DFT results

| compound | case | functional | remark | d(H–P) at the defect (64-atom host supercell, 1 k-point) [Å] | mean separation of the defect's phosphorus atom from 3 neighbouring phosphorus atoms in a cell of 64 lattice sites sampled at one k-point [Å] |
|---|---|---|---|---|---|
| zincblende indium phosphide | complex of a P antisite on the In site and the H interstitial (P_In–H_i), charge +1, C3v symmetry | PBEsol at r2SCAN's lattice | further local modes may be missing | 1.451 | 2.283 |